At the GFN1-xTB (tight binding) level, Mo3ReS5Se3 (Pm) ((001) in-plane biaxial strain of -1.5%) (remark: doubtful: it relaxed to a cell whose proportions differ from the given one's by over 8%) shows a near-Fermi-level density of states (DOS, window half-width ≈ 0.4 eV) of 0.291 states/eV per atom, a strain energy of 3.708 meV atom⁻¹ and a direction-averaged in-plane stress σ_ip (positive for tension) of -1.956 GPa.
At the r2SCAN+D3(BJ) level, Si3C2Ge (P63mc) shows a near-Fermi-level density of states (DOS, window half-width ≈ 0.4 eV) of 0.210 states/eV per atom.
According to DFT-PBEsol, Nb3VC3Si (P3m1) has a near-Fermi-level density of states (DOS, window half-width ≈ 0.4 eV) of 0.491 states/eV per atom.
At the DFT (LDA) level, CuZnS2 (P-6m2) shows a near-Fermi-level density of states (DOS, window half-width ≈ 0.4 eV) of 0.530 states/eV per atom.
According to DFT-PBE, Au9Ag2CuIn3 (P3m1) (at a pressure of 6 GPa) has a near-Fermi-level density of states (DOS, window half-width ≈ 0.4 eV) of 0.314 states/eV per atom.
At the optB86b-vdW level, MgCo6Si4Ge2 (P3m1) ((0001) in-plane biaxial strain of -1%) shows a near-Fermi-level density of states (DOS, window half-width ≈ 0.4 eV) of 0.502 states/eV per atom.
At the DFT-PBEsol level, ordered NiGe0.125Si0.875 (Cm) shows a near-Fermi-level density of states (DOS, window half-width ≈ 0.4 eV) of 0.280 states/eV per atom.
According to DFT-r2SCAN, TiMo2SnS8 (C2/m) has a near-Fermi-level density of states (DOS, window half-width ≈ 0.4 eV) of 0.476 states/eV per atom.
According to DFT (LDA), CaMnSO2 (P4/mmm) (at a pressure of 2 GPa) has a near-Fermi-level density of states (DOS, window half-width ≈ 0.4 eV) of 0.306 states/eV per atom and a maximum atom-resolved spin moment of 2.160 Bohr magnetons.
At the DFT-PBEsol level, Ni6AuCu2Sn3 (Immm) ((100) in-plane biaxial strain of -1%) shows a near-Fermi-level density of states (DOS, window half-width ≈ 0.4 eV) of 0.535 states/eV per atom, a strain energy of 2.170 meV atom⁻¹ and a direction-averaged in-plane stress σ_ip (positive for tension) of -2.608 GPa.
At the DFT-PBE level, ordered Mg0.5Cd0.5C6 (P6/mmm) (at a pressure of 20 GPa) shows a near-Fermi-level density of states (DOS, window half-width ≈ 0.4 eV) of 0.179 states/eV per atom.
According to DFT-PBEsol, V3PdHg8 (P4/mmm) (remark: doubtful: the average over energy may be far from the value at the Fermi level itself, and can even change the other way) has a near-Fermi-level density of states (DOS, window half-width ≈ 0.4 eV) of 0.756 states/eV per atom.
According to DFT-PBEsol, ZrMoSi4 (P2) (+1.6% (010) biaxial strain, out-of-plane dimension fixed) has a near-Fermi-level density of states (DOS, window half-width ≈ 0.4 eV) of 0.294 states/eV per atom, a strain energy of 8.993 meV atom⁻¹ and a direction-averaged in-plane stress σ_ip (positive for tension) of 6.059 GPa.
At the SCAN level, IrNi7Si8 (Cm) (+3% biaxial strain in the (001) plane) shows a near-Fermi-level density of states (DOS, window half-width ≈ 0.4 eV) of 0.251 states/eV per atom.
According to DFT-r2SCAN, PtPb4 (Ccce) has a near-Fermi-level density of states (DOS, window half-width ≈ 0.4 eV) of 0.434 states/eV per atom.
According to DFT (LDA), Zn3Ru2 (P4_132) has a near-Fermi-level density of states (DOS, window half-width ≈ 0.4 eV) of 0.481 states/eV per atom.